First-principles data

compound, space group, case, experiment, theory, result
ordered inverse spinel TiMg2O4, -, -, density = 3.52 g/cm³ (tetragonal), DFT-r2SCAN, ρ 3.55 g/cm3; energy above the convex hull of competing phases 5 meV/atom; E_coh 5.94 eV per atom
Co3Ni2BeGe3, P63/mmc, -, -, DFT-r2SCAN, magnetization M 0.28 μ_B/atom
MgZn8GeF20, C2/m, -, -, DFT-HSE06, theoretical band-gap energy 4.64 eV
InAcO3, #185, neutral vacancy on the oxygen sublattice, -, DFT-r2SCAN, total magnetic moment difference (cell with one vacancy minus perfect cell) 0.00 μB
Ca2BaO3(10-13) slab, #164, -, -, DFT-r2SCAN, surface energy 0.65 J m-2
SnZrS3, #148, "neutral vacancy on the sulfur sublattice, S-rich limit", -, r2SCAN+rVV10, defect formation enthalpy ΔHf 3.08 eV
L10 ZnPt(101) slab, #123, -, -, DFT-r2SCAN, E_ads(H) from r2SCAN -0.46 eV; E_ads(S) from r2SCAN -1.02 eV; hydrogen adsorption energy minus sulfur adsorption energy with the r2SCAN meta-GGA functional 0.56 eV
TcTi15Pb8O39N, #8, "gap: HSE06, wavelength: 589, thickness: 500", -, "r2SCAN with spin-orbit coupling, by independent particles and with the shift to HSE06's gap, at long wavelengths", static refractive index (independent-particle approximation with spin-orbit coupling) 2.20; static-limit birefringence Δn(0) at the independent-particle level (SOC included) 0.127
Sb2O3, Fd-3m, -, density = 5.58 g/cm³ (senarmontite); Sb2O3 (phase not stated): cohesive energy = 4.0547 eV per atom (0 K), r2SCAN+rVV10, ρ 5.67 g/cm3; energy above the convex hull of competing phases -34 meV/atom; E_coh 4.24 eV per atom
chalcopyrite CdGeAs2, #122, -, -, HSEsol, magnetization M 0.00 μ_B/atom
ZnCuSiP5, #82, -, -, DFT-r2SCAN, ρ 3.61 g/cm3; energy above the convex hull of competing phases 46 meV/atom; E_coh 3.61 eV per atom
LaY3N4, P4/nmm, -, -, DFT-r2SCAN, ΔEf -1.81 eV per atom
LiMg4GaF12, I41md, (100) surface, -, DFT-r2SCAN, VBM depth below vacuum 8.31 eV
Ir4Fe2MgSc(112) slab, #123, -, -, DFT-r2SCAN, surface energy 2.17 J m-2
CaO2, #15, -, -, r2SCAN+rVV10, theoretical band-gap energy 3.70 eV
LiCuAl, Imma, (121) surface, -, DFT-r2SCAN, E_vac − EF 4.04 eV